At the vdW-DF2 level, HgTe in P6<sub>3</sub>/mmc (at 1 GPa) (remark: doubtful) shows a mean carrier speed at the Fermi energy of 2.716 10⁵ m/s. According to AM05, AgZnIn2 in R-3m (remark: doubtful) has a mean carrier speed at the Fermi energy of 9.713 10⁵ m/s. At the r²SCAN level, PdS in P6<sub>3</sub>/mmc (+2% biaxial strain in the (0001) plane, other dimensions held) (remark: doubtful) shows a mean carrier speed at the Fermi energy of 3.463 10⁵ m/s. At the WC level, LiTaPt<sub>2</sub> in P4/mmm (remark: doubtful) shows a mean carrier speed at the Fermi energy of 5.883 10⁵ m/s. At the HSE06 level, BaPdCuGa in R3m (remark: doubtful) shows a mean carrier speed at the Fermi energy of 6.062 10⁵ m/s. According to LDA, AuAg in P21/m (on the lattice of AuIn) (remark: doubtful) has a mean carrier speed at the Fermi energy of 10.36 10⁵ m/s. At the AM05 level, hcp Sn in P6<sub>3</sub>/mmc (remark: doubtful) shows a mean carrier speed at the Fermi energy of 12.56 10⁵ m/s. According to PBEsol, Ni<sub>2</sub>CoPb in F-43m has a mean carrier speed at the Fermi energy of 1.861 10⁵ m/s and a spin polarization ratio near the Fermi energy of -55.57 %.